Simulation summary

Formula  Space group  Theory  Number of electrons in occupied 5d states per Hf atom  Number of electrons in occupied 2p states per C atom  Band center ε_2p − E_F of occupied C states [eV]  Number of electrons in occupied 4s states per As atom  Band center ε_4s − E_F of occupied As states [eV]  Number of electrons in occupied 4p states per As atom
Hf₄C₂AsP  P6̄m2  DFT-r2SCAN  2.9  3.4  -3.43  1.5  -11.31  3.8